First-principles data

crystal	space group	method	result
Zn2GeS4	I-42m	a calculation of effective masses (r²SCAN on HSE06's structure, without spin-orbit coupling)	mean hole mass 1.27 mₑ; hole mass in the lightest direction 1.09 mₑ; hole mass in the heaviest direction 1.38 mₑ; density-of-states mass of the holes 2.87 mₑ; holes' distance to the next band at their edge 0.10 eV; holes' least distance to the next band, among the states near their edge 0.04 eV
SiAs4S8	F-43m	r²SCAN+rVV10, without spin-orbit coupling, averaged at 300 K, over all directions	mean hole mass 0.64 mₑ
Cu2CdGeTe2S2	No. 5	a calculation of effective masses (r²SCAN on HSE06's structure, without spin-orbit coupling)	mean hole mass 0.63 mₑ; hole mass in the lightest direction 0.40 mₑ; hole mass in the heaviest direction 1.67 mₑ; density-of-states mass of the holes 0.91 mₑ; holes' distance to the next band at their edge 0.05 eV; holes' least distance to the next band, among the states near their edge 0.02 eV